Calculated properties

r2SCAN meta-GGA gives rhombohedral barium strontium lead oxide Ba24Sr7PbO32 (R3m) a formation energy from the elements of -2.73 eV per atom.
r2SCANh predicts that Ca7AlMo8O32 (P1) has a formation energy from the elements of -2.65 eV per atom.
r2SCAN meta-GGA gives Sc6NiSb2 (P-62m) a formation energy from the elements of -0.70 eV per atom.
r2SCAN meta-GGA predicts that CaSc7Hf16N16 (Fmmm) has a formation energy from the elements of -1.55 eV per atom.